Computed values

Task: estimate the r2SCAN result for an aluminum atom occupying a zinc lattice site (6-fold site) in Y2AuZn5 (space group P21/m) (sublattice concentration 1/20).
Answer: density of states within about 0.4 eV of the Fermi level 0.499 states/eV per atom

Task: estimate the r2SCAN+rVV10 result for a (10-10) slab of Ni6Zn2Ge (space group P-62m) (17.6 Å slab).
Answer: density of states within about 0.2 eV of the Fermi level 0.759 states/eV per atom

Q: What does WC give for a (001) slab of PdAgF4 (space group P21/c) (11.2 Å slab) (remark: doubtful: it includes the strain energy of another functional's geometry)?
A: The surface energy is 0.4 J/m2.

Task: estimate the PET-OMat-S (machine-learned potential) result for ordered Mg0.6Zn0.4 (space group Immm).
Answer: volume 20 Å³/atom